Simulation summary

Sc4Ag3Ga (P4/mmm), (112) surface
functional: DFT-r2SCAN
work function: 3.77 eV

(101) Al6Ni3Os2 surface (No. 71), no spin
functional: DFT-r2SCAN
work function: 4.33 eV

(001) CaIr2NaO6 surface (No. 59)
functional: DFT-r2SCAN
work function: 2.37 eV

RhAuSn4 (P4/mmm), (102) surface
functional: DFT-r2SCAN
work function: 4.28 eV

(110) half-Heusler MgNiSb surface, no spin
functional: r2SCAN+rVV10
work function: 4.31 eV

(100) H3Mo16Ta2Te24 surface (No. 2)
functional: DFT-r2SCAN
work function: 4.92 eV

(100) Na3Nb4O12Sr surface (No. 204)
functional: DFT-r2SCAN
work function: 2.29 eV

ThSi (I41/amd), (114) surface
functional: r2SCAN+rVV10
work function: 3.20 eV

(100) ordered Mg0.5Zn0.5Pt surface (No. 139)
functional: DFT-r2SCAN
work function: 4.32 eV

(10-10) Sb2TbY surface (No. 164)
functional: r2SCAN+rVV10
work function: 4.67 eV

(11-26) Al3FeNbSc surface (No. 166)
functional: DFT-r2SCAN
work function: 4.06 eV

(301) FeB-type titanium monoboride surface
functional: DFT-r2SCAN
work function: 4.09 eV

(130) IrO4Rh surface (No. 65)
functional: DFT-r2SCAN
work function: 5.98 eV

TbMnSi (P4/nmm), (001) surface
functional: DFT-r2SCAN
work function: 2.66 eV

(111) CaIn4Ir surface (No. 51)
functional: DFT-r2SCAN
work function: 3.75 eV

(30-31) Fe3GaSi2 surface (No. 191)
functional: DFT-r2SCAN
work function: 4.55 eV